[r2SCAN+rVV10] adsorbed tantalum cluster of 6 atoms on clean ZrN(100), lowest-energy 2D structure, lying flat: minimum Ta-Ta interatomic distance in the cluster = 2.61 Å, shortest interatomic distance to N in the surface = 2.04 Å, Q_Bader of the cluster = 0.32 e, Hirshfeld net spin population N↑ − N↓ of the cluster = 3.0 μB, metal–support adhesion energy of the whole cluster, with the free cluster held in its adsorbed shape (positive if bound) = 21.45 eV
[r2SCAN+rVV10] 6-atom tantalum cluster supported on bare β-Si₃N₄(0001), lowest-energy 2D structure, lying flat (remark: the surface is metastable, as it has a lower form; the flat form isn't level): minimum Ta-Ta interatomic distance in the cluster = 2.53 Å, shortest interatomic distance to N in the surface = 1.91 Å, Q_Bader of the cluster = 4.68 e, Hirshfeld net spin population N↑ − N↓ of the cluster = 3.7 μB, metal–support adhesion energy of the whole cluster, with the free cluster held in its adsorbed shape (positive if bound) = 26.93 eV